Calculated properties

the gas-phase reaction Mo(NtBu)2(Me-amd)2 → Mo(NtBu)2(Me-amd) + Me-amd, Me-amd: N,N'-dimethylacetamidinato by PBE0-D3(BJ) -> shortest Mo-N separation between the reactant's central atom and its leaving ligand 2.089 Å, longest Mo–N distance to the leaving group in the reactant 2.424 Å, total WMBO to the leaving ligand 0.78, net Bader charge on the leaving group in the reactant -0.56 e, De (frozen fragment geometries) 378 kJ mol⁻¹
the gas-phase reaction MoO2(tBu-amd)2 → MoO2(tBu-amd) + tBu-amd, tBu-amd: N,N'-di-tert-butylacetamidinato by PBE0-D3(BJ) -> shortest Mo-N separation between the reactant's central atom and its leaving ligand 2.115 Å, longest Mo–N distance to the leaving group in the reactant 2.303 Å, total WMBO to the leaving ligand 0.87, net Bader charge on the leaving group in the reactant -0.47 e, De (frozen fragment geometries) 406 kJ mol⁻¹
the gas-phase reaction MoO2(Me-amd)2 → MoO2(Me-amd) + Me-amd, Me-amd: N,N'-dimethylacetamidinato by PBE0-D3(BJ) -> shortest Mo-N separation between the reactant's central atom and its leaving ligand 2.066 Å, longest Mo–N distance to the leaving group in the reactant 2.310 Å, total WMBO to the leaving ligand 0.89, net Bader charge on the leaving group in the reactant -0.46 e, De (frozen fragment geometries) 411 kJ mol⁻¹